DFT results

One H2O molecule in amorphous Na2Si2O5 network (at one cell's bottleneck, in a ring of 4 Na, 2 Si and 6 O atoms, centred 0.4 Å from the nearest atom of the undisturbed glass, closest contact H to O 1.60 Å) was studied in transition-state theory on r2SCAN+rVV10 (remark: not checked against measurements; a learned potential made the glass; bonds of the glass change; may hold only below about 10^-8 Pa; for the intact gas, which may also react with the glass; a lower path may be missing; uncertain by an order of magnitude or more; a real film may be far more permeable), where its common logarithm of that cell's permeation coefficient in mol/(m s Pa) for a dilute gas at 25 °C equals -20.1.